First-principles data

formula; space group; method; volume-specific absorption cross-section σ_abs/V of a small sphere in H₂O (400–700 nm) [μm²/μm³]; volume-specific absorption cross-section σ_abs/V of a small sphere in H₂O (700–1350 nm) [μm²/μm³]
YCuGa2; Cmcm; r2SCAN; 13; 4.4